Computed values

Q: What does r²SCAN give for HfPdAuIn (F-43m)?
A: The magnetization M is 0.00 μB/atom.

Task: estimate the r2SCAN+rVV10 result for MgHf (P-6m2) (face: (0 0 1)).
Answer: contribution of {0001} to the surface area of the equilibrium crystal shape (ECS) 30 %